Calculated properties

Mg6Cu7 (space group R-3m) | r2SCAN | permittivity at 633 nm (ε1) -21 | permittivity at 633 nm (ε2) 14
Fe4 Sc1 Sn1 (space group F-43m, #216) | r2SCAN | electrons per atom (filled shells, Sn 5p) 3.3 | band centre from the Fermi level (filled shells, Sn 5p) -3.61 eV
Ba4 O19 Re6 (space group I23, #197) | r2SCAN | states at the Fermi level 0.34 per eV per atom
Bi1 O6 Pd1 Sn1 (space group P-31c, #163) | r2SCAN | plasma frequency 1.93 eV | rms Fermi velocity 2.18 ×10⁵ m/s | resistivity times mean free path 32.0 ×10⁻¹⁶ Ω m² | lowest plasma frequency 1.83 eV | highest plasma frequency 2.11 eV | resistivity times mean free path along best axis 24.7 ×10⁻¹⁶ Ω m²
NaLuCl4 (space group Pbcn) | r2SCAN+rVV10 shifted to the HSE06 gap | refractive index at long wavelengths 1.71 | electronic permittivity 2.93 | refractive index at 589 nm 1.73 | birefringence at long wavelengths 0.015 | birefringence at 589 nm 0.017 | Abbe number 44
Ba1 Cd2 (space group Imma, #74) | r2SCAN | plasma frequency 2.81 eV | rms Fermi velocity 4.03 ×10⁵ m/s | resistivity times mean free path 30.9 ×10⁻¹⁶ Ω m² | lowest plasma frequency 2.49 eV | highest plasma frequency 3.18 eV | resistivity times mean free path along best axis 27.1 ×10⁻¹⁶ Ω m²
C15H15O2RuS (space group P-1, #2) | r2SCAN+rVV10 | calculated band gap 2.42 eV
Co1 La8 Pd1 Pt2 (space group P2/m, #10) | r2SCAN | electrons per atom (filled shells, La 5d) 2.2 | band centre from the Fermi level (filled shells, La 5d) -1.73 eV | electrons per atom (filled shells, La 4f) 0.2 | band centre from the Fermi level (filled shells, La 4f) -2.01 eV | electrons per atom (filled shells, Co 3d) 7.9 | band centre from the Fermi level (filled shells, Co 3d) -1.86 eV
Ba5Sr2Ca2 (space group P-3m1) | r2SCAN | volume 57.0 Å³/atom
Mn1 Sb1 Ti1 (space group P4/nmm, #129) | r2SCAN | shear modulus 42.5 GPa | Young's modulus 110 GPa | Poisson ratio 0.29 | density 6.74 g/cm³ | hydrostatic bulk modulus 86.8 GPa | universal anisotropy index 0.84
CeIn2WO8 (space group Cmmm) | r2SCAN | hole mass (along a) 0.42 m_e | hole mass (along c) 3.9 m_e | hole mass (along b) 24 m_e
Pt1 Sn4 Y2 (space group Amm2, #38) | r2SCAN | mean Bader charge (Y) 1.67 e | mean Bader charge (Pt) -1.59 e | mean Bader charge (Sn) -0.44 e
CaMg2Pd2Ge2 (space group R-3m) | r2SCAN | nearest neighbours (Pd–Ge) 2.52 Å | nearest neighbours (Mg–Pd) 2.72 Å | nearest neighbours (Ca–Ge) 3.21 Å
C9H9NO5S (space group P-1, #2) | r2SCAN+rVV10 | quadrupole coupling size (S) 13.0 MHz | highest NQR line (S) 6.52 MHz
Pd3 Pt3 Zn1 (space group P6_3/m, #176) | r2SCAN | field gradient Vzz (Pd) 1.40 ×10²¹ V/m² | field gradient's asymmetry (Pd) 0.54 | quadrupole coupling size (Pd) 22.3 MHz | highest NQR line (Pd) 6.36 MHz | field gradient Vzz (Zn) 2.23 ×10²¹ V/m² | field gradient's asymmetry (Zn) 0.00
Cl1 O8 Pb2 Se2 V1 (space group P2_1, #4) | r2SCAN | elastic constant (C46) 9.3 GPa